Computed values

At the DFT-r2SCAN level, ZrNb4CrC6 [P2/m, No. 10] (remark: not the ground state) shows a N(E) within ~0.4 eV of E_F of 0.316 states/eV per atom, a spin polarisation near the Fermi level of 12.24 % and a largest atomic spin magnetic moment of 2.430 Bohr magnetons.
According to M06-SX, tantalum on the aluminum site (Ta(Al)) (site 3 of 3) in Al4CO4 (aluminum tetraoxycarbide) [Cmc2_1, No. 36] (on 1 of 16 sublattice sites) has a theoretical width of the largest electronic gap close to E_F of 3.274 eV and a theoretical HOMO-LUMO gap of 1.868 eV.